Formula	System	Theory	Remark	Result
substitutionally Al-doped w-CdS (P6₃mc), Al_Cd at 1.39% site fraction of the Cd sublattice, 2.8×10²⁰ cm⁻³	periodic array of neutral dopants, at the undoped r2SCAN+rVV10 lattice	r2SCAN meta-GGA	not checked against measurements	Δ_SOC(EF − EC) for the undoped host with rigid bands at the same electron concentration n -0.001 eV
heavily doped CdTe (F-43m) with 1.56% substitution of Cd by Li ([Li] = 2.3×10²⁰ cm⁻³)	periodic array of neutral dopants, at the undoped r2SCAN+rVV10 lattice	r2SCAN meta-GGA	not checked against measurements	SOC-induced change in E_VBM − EF (undoped host, rigid-band approximation, same hole concentration) 0.075 eV
heavily doped ZnSe (F-43m) with 1.56% substitution of Se by Br ([Br] = 3.4×10²⁰ cm⁻³)	periodic array of neutral dopants, at the undoped r2SCAN lattice	r2SCAN meta-GGA	not checked against measurements	Δ_SOC(EF − EC) for the undoped host with rigid bands at the same electron concentration n 0.003 eV